tetragonal MnPt in P4/mmm, +1% biaxial strain in the (001) plane by RPBE (remark: doubtful: the run may have ended in a false, metastable or unconverged electronic or spin state) -> mean density of states in a window of roughly ±0.4 eV centred on EF 0.521 states/eV per atom, maximum atom-resolved spin moment 3.475 μB; vs measured: unstrained MnPt (tetragonal, P4/mmm): ordered moment 4.3 μB (for Mn, 290 K)
cubic PdO2 in Fm-3m by GGA-PBE -> theoretical Eg 0.00 eV